Task: estimate the GGA-PBE result for arsenic at the nitrogen position (As_N) (site 1 of 2) in Hf4CN2 (I-4m2) (substituted fraction x = 1/10) (remark: doubtful: it includes the strain energy of another functional's geometry).
Answer: substitution energy 4.11 eV

Task: estimate the GGA-PBE result for MgCdGe2P4 (I-4).
Answer: electron band mass 0.12 m0

Task: estimate the GGA-PBE result for a neutral Si vacancy in ZrSiS (P4/nmm) (under -2.4% of biaxial strain in the (001) plane, 24-atom cell, from the pure elements) (remark: doubtful: it includes the strain energy of another functional's geometry).
Answer: formation energy E_f 1.82 eV

Q: What does r²SCAN give for Ga2NP (P3m1)?
A: The cell length a is 3.514 Å and the c lattice constant is 5.837 Å.

As measured, CuInS2 (I-42d) has an ionisation energy of 5.05 eV.
Q: What does r²SCAN give for the (11-20) surface of CuInS2 (P63/mmc) (9.8 Å film)?
A: The IP is 5.63 eV.

When undoped MgTe (β, wurtzite, P63mc) is measured, the band gap is 3.49 eV (direct).
Task: estimate the PBE+D3(BJ) result for a neutral Te vacancy in wurtzite MgTe (P63mc) (36-atom cell).
Answer: computed widest gap in the density of states around E_F 1.635 eV and computed HOMO-LUMO gap 1.635 eV

Q: What does PBE+D3(BJ) give for a neutral Zr interstitial in ZrTiS4 (P-3m1) (under +1% of biaxial strain in the (0001) plane, 24-atom cell)?
A: The largest displacement magnitude among host-lattice atoms is 0.169 Å.

Q: What does r²SCAN give for the (010) surface of Ti2HfCN2 (Imm2) (4.3 Å film) (remark: doubtful)?
A: The density of states within about 0.2 eV of the Fermi energy is 0.477 states/eV per atom.